DFT results

1. SrZn2Sb2 (space group Pnma), temperature: 300, carriers: electrons, doping: 19: strained cells' stresses (r2SCAN+rVV10) longitudinal elastic constant cl (input to AMSET) 76 GPa
2. ordered HgAs0.5P1.5 (space group P2_1), temperature: 600, bands: hse06, carriers: holes, doping: 19: strained cells' stresses (r2SCAN+rVV10) longitudinal elastic constant cl (input to AMSET) 99 GPa